Q: What does hybrid DFT (HSE06) give for a defect pair of a missing boron atom and substitutional beryllium on the boron site in hexagonal BN (at the measured lattice, charge -1, spin 1/2, about C1 symmetry, nucleus: B with 3 N at 1.39 to 1.44 Å, 1.41 Å from the atom with the most spin)?
A: The ¹¹B quadrupolar coupling constant CQ is 3.68 MHz, the electric field gradient asymmetry parameter is 0.41, the net spin within the atom's Voronoi cell is 0.004 electrons, the s contribution to the site's PAW-sphere spin magnetisation is -0.002 electrons and the p-orbital spin population in the atom's PAW sphere is -0.007 electrons.